| Compound | System | Functional | Remark | Result |
|---|---|---|---|---|
| clean molybdenum (110) surface | reaction SiH2(NEt2)2 → SiH(NEt2)2* + H* (SiH2(NEt2)2 = bis(diethylamino)silane) at a full inhibitor layer of aniline (bound by aniline → C6H6N* + ½ H2; 2.6 per nm²), 1.54 nm² supercell | r²SCAN+rVV10 | - | Bader charge of the reacting Mo atom at the transition state 0.41 e; Bader charge of the reacting Si atom at the transition state 2.27 e; Bader charge of the reacting H atom at the transition state -0.33 e |
| O_i in a-In-Ga-Zn-O (In:Ga:Zn = 3:1:2) | at a site where it rests at charge 0 as a peroxide ion, with O bonded to In at 2.12 Å, In at 2.20 Å, and O bonded to Zn at 2.03 Å, In at 2.19 Å, In at 2.27 Å, Fermi level at the conduction band minimum, against ½O2 | r2SCAN | a learned potential made the glass; not checked against measurements, and a related check on crystals missed; one site in one model | formation energy (charge 0) 0.97 eV; formation energy (charge -2) -0.40 eV |
| isolated slab with 6 metal-atom layers built from bulk antipolar Pbca Hf₀.₅Zr₀.₅O₂ in the (100) orientation | hkl relative to a 10.0 Å × 5.2 Å × 5.1 Å cell, alternating Hf and Zr cation planes, each surface covered with 4 H₂O per 27 Å² cell | HSE06 on r²SCAN+rVV10 geometries | not checked against measurements; some molecules are loosely bound and turn easily; sensitive to the arrangement of H; the k-mesh can miss a band edge | ionisation energy (mean of both faces) 8.67 eV; electron affinity (mean of both faces) 3.04 eV; calculated band gap (counting any surface states) 5.63 eV |
| c-In₂O₃ | Cr-on-In substitution (Cr_In), C2-symmetric In site, charge +1, 2 unpaired electrons, no free-carrier scattering | PBEsol (partly with r²SCAN force constants) + T-matrix and Boltzmann transport | the same calculation in r2SCAN missed its lab check on dopants that give free carriers; the defect's scattering is probably a little low; leaves out scattering by the defect's spin or reorientation | lattice thermal conductivity at 300 K (1e17 defects/cm³) 12.8 W/(m K); lattice thermal conductivity at 300 K (1e18 defects/cm³) 12.8 W/(m K); lattice thermal conductivity at 300 K (1e19 defects/cm³) 12.7 W/(m K); lattice thermal conductivity at 300 K (1e20 defects/cm³) 11.9 W/(m K); lattice thermal conductivity at 300 K (1e21 defects/cm³) 8.79 W/(m K) |